Computed values

gaseous Al(acac)3, from the crystal with space group P21/c, 4 formula units per primitive cell / rev-vdW-DF2 / lowest harmonic wavenumber 13 cm-1
fluorinated wurtzite ZnO(0001), with 5.6 bridging F per nm², recoil ejection of Zn from the surface, kick along the outward normal to the Zn atom, which has 3 Zn-O and 2 Zn-F bonds to the surface and lies 1.10 Å below the highest atom, 1.08 nm² cell at 0 K / r²SCAN (remark: on a coarse k-mesh that may miss the band edges) / calculated band gap of the slab (before the kick) 1.64 eV
wurtzite GaN (P63mc), Ca on Ga's site next to Zn on Ga's site, in its lowest form at each charge / DD-r2SCAN (remark: not checked against measurements) / relaxation volume (charge -1, Fermi level at the valence band top) 12.5 Å³ / relaxation volume (charge -1, Fermi level at the conduction band bottom) 6.5 Å³ / slope of the formation energy with tensile biaxial strain in the (001) plane (charge -1, Fermi level at the valence band top) -278 meV/% / slope of the formation energy with tensile strain under uniaxial stress along [100] (charge -1, Fermi level at the valence band top, minimum over orientations) -95 meV/% / slope of the formation energy with tensile strain under uniaxial stress along [100] (charge -1, Fermi level at the valence band top, maximum over orientations) -92 meV/%
amorphous Ga-Zn oxide (Ga:Zn = 2:1), Zn atom (bonded to 4 O; 3.21 Å from the defect) at an O vacancy holding two H (charge +2; as one H on metal and a hydroxyl; the missing O was bonded to 2 Ga and 1 Zn; nearest metals Ga at 1.8 Å, Ga at 1.9 Å, Zn at 3.2 Å, Ga at 3.4 Å and Ga at 3.5 Å) / r²SCAN (remark: not checked against measurements; a learned potential made the glass; without the cell's charged background, about 0.2 eV higher per unit of positive charge; with the core hole its sign may differ) / initial-state Zn 1s binding-energy shift (relative to its element's mean in the defect-free film) -0.25 eV / initial-state Zn 1s binding-energy shift (relative to the same atom without the defect) 0.61 eV
α-cristobalite SiO2(101) with single silanols (one OH per surface Si) at 4.9 per nm², reaction O-VO(OiPr)2* → O-VHO(OiPr)* + Me2C=O (β-hydride elimination; following O-H* + VO(OiPr)3 → O-VO(OiPr)2* + iPrOH; the grafted V is bonded to one O of the surface), surface cell area 1.63 nm² / ωB97M-V//r2SCAN+rVV10 (remark: not checked against measurements) / activation barrier 1.88 eV / reverse barrier (from the adsorbed products) 0.35 eV / overall barrier (largest rise from any state to a later one, desorption included) 2.36 eV
threefold-coordinated Si with back bonds to one Ge, one O and one Si near the interface of HfO2/SiO2 on Si-strained Si0.5Ge0.5(001), 0.4 Å into the Si0.5Ge0.5 from interface 4, the lower (001) face of Si0.5Ge0.5 against SiO2, total charge 0, reaction: Si-H + HF → Si-F + H2 / r²SCAN (remark: one path at one site in one model; not checked against measurements) / energy of the initial state relative to the neutral passivated site alone and HF in the gas -0.57 eV / energy of the transition state relative to the neutral passivated site alone and HF in the gas 1.03 eV / energy of the final state relative to the neutral passivated site alone and HF in the gas -1.56 eV / reaction energy from separated reactants to separated products -1.37 eV
ferroelectric orthorhombic hafnium oxide, complex formed by an yttrium-on-hafnium substitution and a zirconium-on-hafnium substitution, charge 0, spin 1/2, about C1 symmetry, nucleus: Hf with 7 O at 2.08 to 2.21 Å, 2.13 Å from the atom with the most spin / PBEsol on HSE06 geometries (remark: the electron may be partly the host's own) / net spin on the atom (in its Voronoi cell) -0.007 electrons
sublimation La2(OtBu)2(C5H5)4(s) → La2(OtBu)2(C5H5)4(g), hypothetical molecular crystal, P21/c, primitive cell containing 2 f.u., structure prototype: the Er analog / r2SCAN+rVV10//rev-vdW-DF2 (remark: the same calculation in rev-vdW-DF2 missed its lab check on differences between like compounds) / static sublimation energy (no vibrations) 177.7 kJ/mol / sublimation enthalpy at 298 K 172.9 kJ/mol